Calculated properties

Li2CdSiO4 in Pmn21 / r2SCAN / maximum phonon wavenumber 988 cm^-1 / highest LO phonon frequency at Γ 988 cm^-1 / mean vibrational frequency 435 cm^-1 / equivalent Debye temperature for the first phonon frequency moment 835 K / largest gap in the phonon spectrum 191 cm^-1 / ZPE 80.9 meV atom⁻¹
Sr2TmSbO6 in P21/c / r2SCAN / maximum phonon wavenumber 759 cm^-1 / mean vibrational frequency 311 cm^-1 / equivalent Debye temperature for the first phonon frequency moment 597 K / largest gap in the phonon spectrum 90 cm^-1 / ZPE 57.9 meV atom⁻¹ / specific heat at constant volume at 298 K 0.358 J/g·K